ZnGaInO4 in P2/m, Ga-site Si adjacent to interstitial O, Ga and Zn arranged in rows, +1 charge state, slightly distorted from Cs to C1 symmetry | RPBE at r2SCAN's lattice | O–O bond length at the defect 1.448 Å | average distance between the defect Si atom and 4 neighboring O atoms 1.718 Å
hydroxylated α-cristobalite SiO2(101) (single silanols, 4.9 OH/nm²), O atom (in C3H9O3Si; bonded to O and Si; accepting an H bond from O) of the adsorbed product of the step O-SiMe3* + O3 → O-SiMe2(OOOMe)* (earlier: SiMe3(NMe2) binds at O-H and loses NMe2 as HNMe2), areal coverage of 0.61 per square nanometer | r2SCAN+rVV10 (remark: the product may have lower forms) | internuclear distance of the oxygen-oxygen bond 1.46 Å | bond length d(O-Si) 1.71 Å | H-bond distance as acceptor, measured to the H on the donor O 1.93 Å | Δz above the uppermost heavy atom of the adsorbate-free surface 2.0 Å
monoclinic HfO2, Hf-site Si adjacent to interstitial O, charge state +1, 3-fold coordinated O site, C1 symmetry | HSE06 at r2SCAN's lattice | O–O bond length at the defect 1.309 Å | average distance between the defect Si atom and 2 neighboring O atoms 1.753 Å
c-In2O3, In-site Zr adjacent to interstitial O, charge state +1, C1 symmetry | HSE06 at r2SCAN's lattice | O–O bond length at the defect 1.440 Å